We ran HSE06 on Al3BiSb2O6 (C2/m) and found that its density of states within about 0.4 eV of the Fermi level is 0.118 states/eV per atom, its highest zone-centre vibration of the computed cell is 632.7 cm⁻¹ and its energy of mixing from AlBiO2 and AlSbO2 in the C2/m structure is 0.003 meV/atom.
We ran HSE06 on TaNbMo8 (Cmmm) (+2% biaxial strain in the (001) plane) (remark: doubtful) and found that its density of states within about 0.2 eV of the Fermi level is 0.364 states/eV per atom and its energy relative to the unstrained cell is 15.97 meV/atom.
We ran PET-OMat-S (machine-learned potential) on HfLiNi (I4mm) (remark: without LO-TO splitting) and found that its top optical phonon is 499 cm⁻¹.
We ran HSE06 on Ba2OsBiO6 (R-3) (+0.75% uniaxial strain along [1-100]) (remark: not the ground state; without LO-TO splitting) and found that its top optical phonon is 753 cm⁻¹.
When YCuIn5 (P4/mmm) is calculated with PET-OMAD-S (machine-learned potential), the shear modulus (Hill average) is 18.32 GPa, the Young's modulus (Hill average) is 50.08 GPa, the elastic constant C11 is 85.07 GPa, the elastic constant C12 is 50.69 GPa, the elastic constant C13 is 52.64 GPa and the elastic constant C33 is 81.72 GPa.
When CaLa2Ga3 (P4/mmm) (+1.2% uniaxial strain along [001]) is calculated with PBEsol (remark: without LO-TO splitting), the top optical phonon is 177 cm⁻¹.
We ran r2SCAN on InAl3Sb4 (P-43m) (at 3 GPa) (remark: without LO-TO splitting) and found that its top optical phonon is 344 cm⁻¹.
We ran r2SCAN on BaTiAs2O8 (P-3m1) and found that its calculated smallest direct gap is 2.967 eV.
We ran MACE-MPA-0 (machine-learned potential) on Zr2CoNi (P21/m) (+1% biaxial strain in the (001) plane) (remark: without LO-TO splitting) and found that its top optical phonon is 186 cm⁻¹.
When BaRhAg2 (R-3m) is calculated with r2SCAN, the density of states within about 0.2 eV of the Fermi level is 0.482 states/eV per atom, the mean Fermi velocity is 5.292 10⁵ m/s, the Drude plasma energy (mean over directions) is 3.961 eV, the Drude plasma energy (in the basal plane) is 4.523 eV, the Drude plasma energy (along c) is 2.479 eV and the resistivity times mean free path, ρλ (mean over directions) is 18.25 10⁻¹⁶ Ω m².
We ran r2SCAN+SOC on Cs2SnZn2Te4 (C2/m) and found that its energy of formation is -0.8 eV per atom.
We ran HSEsol on Cs3O4F (I4/mmm) and found that its density of states within about 0.2 eV of the Fermi level is 1.030 states/eV per atom.